Simulation summary

Compound	Space group	System	Functional	Remark	Result
IrCoNi$_4$Al$_6$	I4mm	point defect Co$_{\mathrm{Ni}}^{0}$ (site 1 of 4), 24-atom cell	vdW-DF-cx	-	density of states within about 0.4 eV of the Fermi level 0.501 states/eV per atom; net spin moment of the cell 0.010 μB; largest spin moment on one atom 0.006 μB
MgMnIn$_4$S$_8$	R3m	point defect Sb$_{\mathrm{S}}$ (next to 3 In and 1 Mg), 1 in 16	DFT-PBEsol	not the ground state	density of states within about 0.4 eV of the Fermi level 0.220 states/eV per atom; spin polarisation near the Fermi level 61.00 %; net spin moment of the cell 8.955 μB; largest spin moment on one atom 4.042 μB
W	Pm-3n	Y substituting for W (14-fold site), 1 in 32	DFT-r2SCAN	-	density of states within about 0.4 eV of the Fermi level 0.453 states/eV per atom
IrPt$_4$Ni$_7$	P$\bar{3}$m1	point defect Co$_{\mathrm{Ni}}$ (site 1 of 4), 14.3% Co	DFT-PBEsol	-	density of states within about 0.4 eV of the Fermi level 1.424 states/eV per atom; spin polarisation near the Fermi level -41.99 %; net spin moment of the cell 6.027 μB; largest spin moment on one atom 1.892 μB
D022 Pd$_3$In	-	point defect Ti$_{\mathrm{Pd}}$ (site 2 of 2), 1 in 24	r2SCAN+SOC	-	density of states within about 0.4 eV of the Fermi level 0.445 states/eV per atom
Sc$_4$Sn$_3$	I$\bar{4}$3d	point defect V$_{\mathrm{Sn}}^{0}$, 28-atom cell	TM	-	density of states within about 0.4 eV of the Fermi level 0.872 states/eV per atom
TaTi$_7$Ru$_6$Cu$_2$	Pmmm	middle pair	r2SCAN+SOC	-	density of states within about 0.4 eV of the Fermi level 0.513 states/eV per atom
YRh4B4	P42/nmc	C substituting for B, 1 in 16	DFT-PBEsol	-	density of states within about 0.4 eV of the Fermi level 0.400 states/eV per atom